Simulation summary

With B3LYP-D4/C-PCM, we obtain for the fourth intermediate in the aqueous cleavage of the Ge-N bond of GeF3-NHGe(OH)3 (a cluster model of the oxidised surface of a nitride of Ge) by H2O2 (keeping its O-O bond) (3 further explicit waters, etchant at 1 mol/L, associative path; at this point: adduct) a Ge-N distance (bond to the leaving group) of 2.048 Å.